Simulation summary

GeSi5 in #156 by GGA-PBE => volume 21.0 Å³/atom
CoB(100) in #62, 12.9 Å film by BLYP (remark: doubtful: it includes the strain energy of another functional's geometry) => γ_surf 2.09 J m-2
HfZr3O8 in #38, substitutional niobium on the zirconium site (site 2 of 2), 1 in 6 by GGA-PBEsol => lattice parameter a 3.579 Å, lattice constant b 7.148 Å, lattice constant c 10.26 Å, doped-site bond distance d_avg, averaged over the 4 nearest neighbours 1.997 Å, volumetric strain based on volume per atom -0.801 %
Ga5PAs4 in #160 by GGA-PBE => theoretical band-gap energy 0.37 eV; vs observed: GaP0.2As0.8 (alloy, F-43m): band gap = 1.65 eV (300 K, direct, electroreflectance)
La2AuCuSe4 in #28 by BLYP (remark: doubtful: it includes the strain energy of another functional's geometry) => formation energy per atom -1.27 eV atom⁻¹
Mg2SnSiO6 in R3, Ti substituting for Sn, 1 in 4 by PBE+rVV10L => theoretical largest gap near EF 3.596 eV, theoretical highest occupied to lowest unoccupied eigenvalue gap 3.596 eV
TiCoSi in P-62m, (10-10) surface, 10.4 Å film by r2SCAN meta-GGA (remark: doubtful: it includes the strain energy of another functional's geometry) => γ_surf 3.03 J m-2
In2GaSbAs2 in P3m1, (11-20) surface, 6.6 Å film by GGA-PBE => theoretical band-gap energy 0.41 eV